Calculated properties

[ωB97M-V/SMD//B3LYP-D4 with no outer waters] aqueous [Bi(C4H4O6)(H2O)5]⁺, distorted pentagonal bipyramidal, singlet, ligand bound by 1 alcohol O and 1 carboxyl O, protonated at alcohol O and carboxyl O; ligand, in any protonation state: L-tartrate: Wiberg bond order from Bi to the ligand's alcohol O = 0.60, Bi-O(carboxyl) bond order (Wiberg) = 0.39, smallest Bi–O(water) Wiberg bond index (WBI) = 0.13, maximum bismuth–water bond order (Wiberg) = 0.25